First-principles data

transition-state theory on optB88-vdW//r2SCAN+rVV10 gives the reaction O-H* + HfCpCl3 → O-Hf(C5H5)Cl2* + HCl (HfCpCl3 = trichloro(cyclopentadienyl)hafnium) on methylated amorphous SiO2 (a model of SiOCH), with 2.8 Si-CH3 and 1.4 OH per nm² (1.45 nm² cell, gas at 10 Pa) (remark: r2SCAN+rVV10 missed its lab check on sticking probabilities; one patch of a glass that a learned potential made; the slab may have a lower form) an Arrhenius activation energy of the surface reaction starting from the adsorbed state at 250 °C of 0.29 eV, a log10[k(250 °C)/s⁻¹] for the adsorbed precursor state reacting of 10.0, a decadic logarithm of the reverse reaction rate constant, k in s⁻¹, at 250 °C of 8.7 and a log10 of the reaction probability at 250 °C of -1.3.

transition-state theory on optB88-vdW//r2SCAN+rVV10 gives the reaction O-H* + Ru(EtCp)2 → O-Ru(EtCp)* + EtCpH (Ru(EtCp)2 = bis(ethylcyclopentadienyl)ruthenium) at a full inhibitor layer of trimethoxy(propyl)silane (bound by Si(nPr)(OMe)3 + H* → SiC5H13O2* + CH4O; 2.5 per nm²), less one molecule per cell, on amorphous HfO2 surface bearing 6.7 OH groups per nm² (1.19 nm² periodic slab, gas held at 10 Pa) (remark: not checked against measurements; a surface atom is drawn up, over an unknown barrier; an unconfirmed saddle; one patch of a glass that a learned potential made; with estimated vibrations) an Arrhenius activation energy of the surface reaction starting from the adsorbed state at 250 °C of 2.97 eV, a log10[k(250 °C)/s⁻¹] for the adsorbed precursor state reacting of -16.2, a decadic logarithm of the reverse reaction rate constant, k in s⁻¹, at 250 °C of 7.4 and a log10 of the reaction probability at 250 °C of -25.0.

transition-state theory on HSE06-D3(BJ)//r2SCAN+rVV10 gives the reaction [C5H7O2]* + Ru(PhEt)(Et-chd) → [C5H7O2]Ru(PhEt)* + Et-chd (Ru(PhEt)(Et-chd) = (1-ethyl-1,4-cyclohexadiene)(ethylbenzene)ruthenium) at a full inhibitor layer of acetylacetone (enol) (bound by Hacac + NH2* → C5H7O2* + NH3; 3.4 per nm²) on amorphous Si3N4 with 4.3 NH2 and 4.3 NH per nm² (1.16 nm² cell, gas at 10 Pa) (remark: not checked against measurements; crowded by its periodic images; from a constrained structure, not a true saddle; its edge-sharing tetrahedra may be unusually reactive; one patch of a glass that a learned potential made; the products lie above the transition state; the slab has a lower form; with estimated vibrations) an Arrhenius activation energy of the surface reaction starting from the adsorbed state at 250 °C of 2.35 eV and a log10[k(250 °C)/s⁻¹] for the adsorbed precursor state reacting of -7.1.

transition-state theory on rev-vdW-DF2//r2SCAN+rVV10 gives the reaction TaCl5 → TaCl4* + Cl* at a full inhibitor layer of butanethiol (bound by BuSH → C4H9* + S* + ½ H2; 2.7 per nm²), less one molecule per cell, on bare W(110) (1.48 nm² cell, gas at 10 Pa) (remark: not checked against measurements; an unconfirmed saddle; the inhibitors move aside, over an unknown barrier; with estimated vibrations) an Arrhenius activation energy of the surface reaction starting from the adsorbed state at 400 °C of 0.44 eV, a log10[k(400 °C)/s⁻¹] for the adsorbed precursor state reacting of 9.9, a decadic logarithm of the reverse reaction rate constant, k in s⁻¹, at 400 °C of 12.1 and a base-10 logarithm of the per-site forward rate in s⁻¹ at 400 °C, assuming no reverse reaction of 4.0.